First-principles data

| crystal | symmetry | case | method | calculated E_gap [eV] |
|---|---|---|---|---|
| C5H3I2N | #42 | - | DD-PBE0 | 4.92 |
| Zr3NbTi2Ge4 | #38 | +1.6% biaxial strain parallel to (100) | PBEsol+DMFT | 0.00 |
| Sc2CuAlO5 | #156 | - | evGW0@r²SCAN | 1.45 |
| Zr3Ti3Ta2N2 | Fmmm | - | r2SCAN | 0.00 |
| MgZnMo2N4 | P-3m1 | - | MN12-SX | 1.49 |
| IrNi5 | #189 | at 16 gigapascals | HSE06 | 0.00 |
| MgMoN2 | #194 | shear strain of +1.5% between the [11-20] and [0001] directions | AM05 | 0.72 |
| V2Rh3 | #139 | at the lattice parameters of V2Pd3 | LDA | 0.00 |
| Ti4CoS8 | #12 | - | r2SCAN | 0.00 |
| NaSbV4O12 | #2 | +2% biaxial strain parallel to (001) | r2SCAN | 1.61 |
| Y3Sc2SiTe5 | C2/m | -0.8% biaxial strain in the (010) plane | HSE06 | 0.00 |
| Cd3HgSe4 | #6 | -3.6% biaxial strain parallel to (100) | PBE0 | 1.67 |